First-principles data

PF3 on the Co/Si-terminated (110) surface of CoSi2 by detailed balance with unit sticking on RPBE//rev-vdW-DF2 (remark: the same calculation in rev-vdW-DF2 missed its lab check on binding energies) -> log10 of the desorption rate constant in s⁻¹ at 200 °C 7.6, log10 of the desorption rate constant in s⁻¹ at 300 °C 9.1, log10 of the desorption rate constant in s⁻¹ at 400 °C 10.1
adsorbate-free GaAs(111)A in its (2×2) phase, neutral P atom on As's site, 1.66 nm² cell by rev-vdW-DF2//r²SCAN+rVV10 (remark: r2SCAN+rVV10 missed its lab check) -> segregation energy from the sixth atomic layer to the second atomic layer (a fourfold site) (negative if favourable) 0.12 eV, segregation energy from the sixth atomic layer to the second atomic layer (a threefold site) (negative if favourable) 0.24 eV, ΔE_seg (L6 → L4), <0 favourable 0.04 eV
near-interface Si dangling bond with three O back-bonds at SiO2/Si-strained Si0.75Ge0.25(110), 4.3 Å into the amorphous SiO2 from interface 2, total charge 0, reaction: Si• + NH3 → Si-NH2 + H by LC-ωPBE (remark: one path at one site in one model; the bonds that change differ from those named; an end point may not be fully relaxed; the products have a lower arrangement; not checked against measurements) -> FS energy referenced to the separated reactants, neutral dangling bond and gas-phase NH3 -0.03 eV
LuSi [Cmcm], stoichiometric crystal by r²SCAN + transition-state theory with r²SCAN vibrations (remark: this method missed its lab check on diffusion in compounds; a lower path may exist) -> diffusion activation energy Q of Lu along [100] for net transport, not tracer diffusion, at 300 °C 4.40 eV, lg D of Lu parallel to a at 100 °C, mass-transport diffusivity rather than tracer diffusivity, D in cm² s⁻¹ -59.9, lg D of Lu parallel to a at 300 °C, mass-transport diffusivity rather than tracer diffusivity, D in cm² s⁻¹ -39.2, lg D of Lu parallel to a at 400 °C, mass-transport diffusivity rather than tracer diffusivity, D in cm² s⁻¹ -33.5, Arrhenius prefactor of the a-axis net-transport (non-tracer) diffusivity of Lu 0.3 cm²/s, activation volume ΔV* of the net-transport diffusion coefficient of Lu along a (not the tracer coefficient) 1.25 atomic volumes